First-principles data

Calculations on ordered PdSeTe₀.₅S₀.₅ [#4] with PET-OMAD-S (machine-learned potential) (remark: doubtful: the cell and its end members may not have kept one structure) yield a ΔE_mix vs. Pca21 PdSeS and Pca21 PdSeTe of 33.59 meV atom⁻¹.

With DFT-PBEsol, we obtain for ordered PdSeTe₀.₇₅S₀.₂₅ [#1] (remark: doubtful: the cell and its end members may not have kept one structure) a ΔE_mix vs. Pca21 PdSeS and Pca21 PdSeTe of 28.42 meV atom⁻¹.